{"formula": "Ti2ZnRh5", "sg": "I4/mmm", "xc": "PET-OMAD-S (machine-learned potential)", "formation enthalpy [eV atom⁻¹]": -0.66}
{"formula": "Cs2AuIrCl6", "sg": "Fm-3m", "xc": "SevenNet-l3i5 (machine-learned potential)", "formation enthalpy [eV atom⁻¹]": -0.99}
{"formula": "W2MoGe6", "sg": "C222", "xc": "DFT (PBEsol)", "formation enthalpy [eV atom⁻¹]": -0.03}
{"formula": "Nb6WSi", "sg": "Pm-3", "xc": "SevenNet-0 (machine-learned potential)", "formation enthalpy [eV atom⁻¹]": -0.19}
{"formula": "Ir2HgGa", "sg": "P42/mmc", "xc": "AM05", "remark": "doubtful: it includes the strain energy of another functional's geometry", "formation enthalpy [eV atom⁻¹]": 0.14}
{"formula": "Pd2PtC2", "sg": "C2", "xc": "mBEEF", "remark": "doubtful: it includes the strain energy of another functional's geometry", "formation enthalpy [eV atom⁻¹]": 0.78}
{"formula": "SnClI3", "sg": "P63mc", "xc": "r2SCAN meta-GGA", "remark": "doubtful: it includes the strain energy of another functional's geometry", "formation enthalpy [eV atom⁻¹]": -0.73}
{"formula": "Zr4TiC2Se", "sg": "P-6m2", "xc": "MACE-MPA-0 (machine-learned potential)", "formation enthalpy [eV atom⁻¹]": -0.76}
{"formula": "FrAg2CuTe2", "sg": "C2/m", "xc": "r2SCAN meta-GGA", "remark": "doubtful: it relaxed to a cell whose proportions differ from the given one's by over 8%", "formation enthalpy [eV atom⁻¹]": -0.39}
{"formula": "CsMg4N2As", "sg": "P4/mmm", "xc": "DFT (PBEsol)", "formation enthalpy [eV atom⁻¹]": -0.45}
{"formula": "ordered Sr0.5Ca0.5SO4", "sg": "R-3", "xc": "r2SCAN meta-GGA", "formation enthalpy [eV atom⁻¹]": -2.41}
{"formula": "LaAuO3", "sg": "Ama2", "xc": "TM", "formation enthalpy [eV atom⁻¹]": -1.99}
{"formula": "Sn2PtS6", "case": "sheet", "xc": "DFT (PBEsol)", "formation enthalpy [eV atom⁻¹]": -0.46}
{"formula": "CdInAsS", "sg": "R3m", "xc": "DFT (PBEsol)", "formation enthalpy [eV atom⁻¹]": -0.39}
{"formula": "CaPb4Te2Se3", "sg": "Cm", "xc": "DFT (PBEsol)", "formation enthalpy [eV atom⁻¹]": -0.73}
{"formula": "TaWCo3Al3", "sg": "Pmm2", "xc": "HSE06 hybrid DFT", "remark": "doubtful: it includes the strain energy of another functional's geometry", "formation enthalpy [eV atom⁻¹]": -0.14}